Calculated properties

Ca2Ag [Pnma] by DFT-r2SCAN -> absorption of a small sphere in water (400 to 700 nm) 68 μm²/μm³, absorption of a small sphere in water (700 to 1350 nm) 4.7 μm²/μm³
ScRuCuGa [F-43m] by DFT-r2SCAN -> states at the Fermi level 0.53 per eV per atom
LaNi2Sn [Pnma] by DFT-r2SCAN -> unscreened plasma energy of free electrons 2.11 eV, least unscreened plasma energy over polarisations 1.64 eV, lowest plasmon 12.91 eV, plasmonic quality −ε1/ε2 at 633 nm 0.01, sunlight absorbed by an opaque piece 45 %, daylight through a 10 nm film 24 %
YHf4Zn5 [P4/mmm] by DFT-r2SCAN -> mean Bader basin volume (Y) 16.9 Å³, mean Bader basin volume (Hf) 16.9 Å³, mean Bader basin volume (Zn) 20.1 Å³